Computed values

1. Ba2CuO2Cl (R-3m), holes: HSE06+SOC (remark: The holes are so heavy that they may hop rather than move in bands, which the calculation assumes) thermoelectric power (TEP) at 600 K with doping of 1e+18 per cubic centimetre 865 μV/K, thermoelectric power (TEP) at 600 K with doping of 1e+19 per cubic centimetre 667 μV/K, thermoelectric power (TEP) at 600 K with doping of 1e+20 per cubic centimetre 468 μV/K, thermoelectric power (TEP) at 600 K with doping of 1e+21 per cubic centimetre 268 μV/K
2. YbVO4 (I41/amd), at 600 K: r²SCAN 50% thermal conductivity accumulation frequency at 100 nm grain size 71 1/cm, 90% thermal conductivity accumulation frequency at 100 nm grain size 340 1/cm
3. Ti$_{2}$Pd$_{2}$GaSb (I$\bar{4}$2d, no. 122): r²SCAN total (electronic + ionic) dielectric constant 27.3
4. chalcopyrite ZnGeN$_{2}$, n-type conduction: HSE06+SOC maximum PF/τ at 300 K 1.9 ×10¹⁰ W/(m K² s), maximum PF/τ at 600 K 5.2 ×10¹⁰ W/(m K² s), maximum PF/τ at 900 K 9.3 ×10¹⁰ W/(m K² s)
5. SnSe$_{3}$ (P2$_{1}$/m, no. 11), holes: HSE06+SOC thermoelectric power (TEP) at 300 K with doping of 1e+18 per cubic centimetre 11 μV/K, thermoelectric power (TEP) at 300 K with doping of 1e+19 per cubic centimetre 11 μV/K, thermoelectric power (TEP) at 300 K with doping of 1e+20 per cubic centimetre 15 μV/K, thermoelectric power (TEP) at 300 K with doping of 1e+21 per cubic centimetre 15 μV/K
6. AgTiF$_{5}$ (Immm, no. 71): r²SCAN strongest infrared line wavenumber 560 1/cm, IR intensity of the most intense mode 1085 km/mol, combined IR intensity of all vibrational modes 3489 km/mol, highest longitudinal-optic (LO) polar mode frequency 748 1/cm
7. AuSc$_{3}$O$_{6}$ (P$\bar{1}$, no. 2), temp. 300 K: r²SCAN κ$_{L}$ 7.5 W/m·K, κ$_{lat}$ without phonon-isotope scattering 7.5 W/m·K, lattice thermal conductivity of a polycrystal with 100 nm grains 4.9 W/m·K, lattice heat diffusivity 2.7 mm²/s, C$_{V}$ per unit volume 2.76 MJ/(m³ K), anharmonic phonon line width in % of frequency (heat-capacity-weighted average) 2.4
8. HgCd$_{3}$Te$_{4}$ (P$\bar{4}$3m, no. 215): r²SCAN and r²SCAN+rVV10 electronic contribution to the dielectric constant 8.77, ionic dielectric constant ε$_{ion}$ 4.43, refractive index n 2.96, birefringence Δn 0.000, reflectance in the transparent region below the gap 0.245, electronic polarizability α$_{e}$ 47.7 Å³ per formula unit